First-principles data

When an In atom (neighbours O at 2.12, 2.13, 2.14, 2.15 and 2.18 Å; nearest metal In at 2.99 Å; 2.16 Å from the defect) with the most spin in its sphere at an O vacancy (charge +1; the missing O was bonded to 4 In; nearest metals In at 2.2 Å, In at 2.3 Å, In at 2.5 Å, In at 2.7 Å and Ga at 3.3 Å) in amorphous phase of In-Ga-Zn-O with 4:1:1 cation stoichiometry is calculated with HSE06 on r²SCAN geometries (remark: a learned potential made the glass; it may ionize in a larger cell; this form is never the stable one in HSE06), the atomic s spin population ρ$_s$ in the PAW sphere is 0.052 electrons, the p contribution to the atom's net spin in its projector augmented-wave (PAW) sphere is 0.036 electrons and the d-orbital spin population in the atom's PAW sphere is 0.010 electrons. We ran DFT (r2SCAN) on a single Si self-diffusion hop by the vacancy mechanism in Rh$_2$Si (space group No. 62) (hop length 3.5 Å, hop vector (0.45, -0.5, 0.21) in units of the lattice vectors a, b, c) (remark: not checked against measurements) and found that its activation barrier for the jump is 3.13 eV. We ran a collision-limit estimate on r²SCAN-D4//PBE0-D3(BJ) on the gas-phase reaction GeH3(NMe2) → GeH2(NMe2) + H (remark: not checked against measurements) and found that its log₁₀ of the upper-bound high-pressure-limit rate coefficient in s⁻¹ at 200 °C is -17.8, its log₁₀ of the upper-bound high-pressure-limit rate coefficient in s⁻¹ at 300 °C is -11.8 and its log₁₀ of the upper-bound high-pressure-limit rate coefficient in s⁻¹ at 400 °C is -7.5. We ran scalar-relativistic Hartree-Fock on the Kr + Os system (two neutral atoms in free space) (lowest-lying state found, unrestricted orbitals) (remark: unlike r2SCAN's) and found that its excess of α over β electrons at an interatomic distance of 0.35 Å is 0.00, its excess of α over β electrons at an interatomic distance of 1.8 Å is 4 and its excess of α over β electrons at an interatomic distance of 2 Å is 4. When HF-induced splitting of YF$_2$(H$_2$O)-OY(OH)$_2$(H$_2$O) (Y$_2$O$_3$ model cluster) at its Y–O bond with H$_3$O⁺ as co-reactant under aqueous conditions (3 additional explicit water molecules, 1 M preassociated etchant, incoming ligand binds to the metal first) is calculated with ωB97M-V/C-PCM//B3LYP-D4 (remark: this method missed its lab check; the metal has fewer neighbors than in many solids, so may react far more easily than its film; the metal may hold too few waters; ωB97M-V's barriers on metals are below measured ones; forms with a further bridge, which can be much lower, were left out), the Gibbs free energy barrier at 25 °C (largest rise from the reactants or any preceding minimum) is 56.6 kJ/mol and the log10 of the pseudo-first-order Eyring rate constant per bond in s⁻¹ at 25 °C and 1 mol/L preassociated etchant is 2.9. We ran r²SCAN + a Boltzmann size-effect model on Ti$_2$PbC MAX phase (J ⟂ [11$\bar{2}$0] within the (0001) surface plane, single crystal, Fuchs-Sondheimer-type diffuse surfaces with p = 0) (remark: not checked against measurements; its bulk resistivity comes from a calculation that missed its lab check) and found that its 295 K resistivity of a 5 nm-thick film is 18.7 μΩ cm, its 295 K resistivity of a 10 nm-thick film is 16.6 μΩ cm and its 295 K resistivity of a 20 nm-thick film is 15.6 μΩ cm. When a free-standing ($\bar{1}$01) slab of monoclinic (P21/c) Hf$_{0.5}$Zr$_{0.5}$O$_2$ with 8 cation layers (Hf and Zr planes interleaved one by one, +3% applied biaxial strain, both faces bare) is calculated with r²SCAN on r²SCAN+rVV10 geometries (remark: not checked against measurements), the surface formation energy (mean of both faces, relative to the equally strained crystal) is 1.37 J/m², the energy with respect to strain-free monoclinic bulk (P21/c) is 463.4 meV per cation, the energy of the bulk counterpart under the same strain above the strain-free bulk P21/c phase is 65.9 meV per cation and the absolute vacuum-level difference between the two surfaces is 0.00 eV. We ran rev-vdW-DF2//r²SCAN+rVV10 on the reaction Ru(tmm)(CO)3 → C7H5O3Ru* + H* (by C-H scission; Ru(tmm)(CO)3 = tricarbonyl(trimethylenemethane)ruthenium) on bare Pt(111) (1.07 nm² cell) (remark: r2SCAN+rVV10 missed its lab check on barriers; its electronic state is in doubt; the adsorbed molecule has a nearly broken bond) and found that its activation barrier from the adsorbed state is 0.97 eV. When H/TiN(100) with 1.4 H atoms nm⁻² adsorbed on the originally clean surface (cell area 0.71 nm²) is calculated with r²SCAN+rVV10, the Φ is 3.64 eV and the work function change relative to the unmodified surface is 0.84 eV. We ran transition-state theory on optB88-vdW//r²SCAN+rVV10 on the reaction HfCl4 → HfCl3* + Cl* at a full inhibitor layer of methanesulfonic acid (bound by MeSO3H → CH3SO3* + ½ H2; 5.4 per nm²) on Cu (111), bare (in-plane cell area 1.48 nm², pressure of the gas 10 Pa) (remark: not checked against measurements; an inhibitor lifts off the surface, over an unknown barrier; from a constrained structure, not a true saddle; includes a rearrangement of the surface; the inhibitors move aside, over an unknown barrier; the reference layer relaxed to a lower form; the top may be a constrained point on the way into the layer; with estimated vibrations) and found that its Arrhenius activation energy of the surface reaction starting from the adsorbed state at 250 °C is 0.51 eV, its log10[k(250 °C)/s⁻¹] for the adsorbed precursor state reacting is 8.5, its common logarithm of the rate coefficient for the reverse process (per second) at 250 °C is -0.6 and its log10 of the reactive sticking probability at 250 °C is 0.0. We ran DFT (r2SCAN) on substitutional Nb at the Al site in an amorphous Al$_2$O$_3$ stack between Mo(110) electrodes with 6.2 extra O/nm² (2.1 Å from the electrode's outer plane at interface 1, at a site bonded to 5 O, 8.9×10¹³ per cm²) (remark: one site in one model; not checked against measurements) and found that its formation energy at the electrode's Fermi level (against bcc Nb and fcc Al) is 1.50 eV. When the gas-phase reaction In(nPr)Cl2 → InCl2 + nPr is calculated with CCSD(T)//PBE0-D3(BJ) (remark: not checked against measurements), the DH_298 (bond dissociation enthalpy) is 254.8 kJ/mol. When interstitial F in amorphous In-Ga-Zn oxide (In:Ga:Zn = 2:1:3) (charge -1, as a fluoride ion, with F bonded to Zn at 2.13 Å, Zn at 2.21 Å, In at 2.21 Å) is calculated with DFT (r2SCAN) (remark: a learned potential made the glass), the ω$_{max}$ of the defect (harmonic, host fixed) is 341 cm-1 and the Bader charge of that F is -0.81 e. We ran r²SCAN + Boltzmann transport with a constant mean free path on La$_2$Ni$_2$I (space group No. 187) (r2SCAN-relaxed structure) (remark: not checked against measurements; without dispersion, so weakly bound layers or chains may lie too far apart) and found that its orbital contribution to the transverse MR ratio (3-axis avg., B·λ = 100 T·nm) is 2.3 %, its orbital contribution to the transverse MR ratio (3-axis avg., B·λ = 1000 T·nm) is 55 %, its orbital contribution to the longitudinal magnetoresistance at Bλ = 100 T nm, averaged over x, y and z is 0.56 % and its orbital contribution to the longitudinal magnetoresistance at Bλ = 1000 T nm, averaged over x, y and z is 11 %. When the reaction Si-O + HF → Si-F + H-O of one molecule with one Si-O bond in P-doped silica glass (PSG, atomic P/Si = 1/8, Si$_{32}$P$_4$O$_{74}$ supercell) (scission of a representative 1.6 Å bond, with 4 O around the attacked silicon and 2 Si subtending 156° at the leaving oxygen) is calculated with r²SCAN on r²SCAN+rVV10 geometries (remark: not checked against measurements; the glass is a bond-switching model), the pre-reactive complex energy relative to the separated reactants (free molecule and empty glass) is -0.38 eV. We ran CCSD(T)//ωB97X-D3(BJ) on Br atom elimination from C$_2$F$_3$Br upon gas-phase electron capture to leave the C$_2$F$_3$⁻ anion (parent molecule: bromotrifluoroethylene) (remark: not checked against measurements) and found that its 0 K thermochemical threshold energy is 1.08 eV.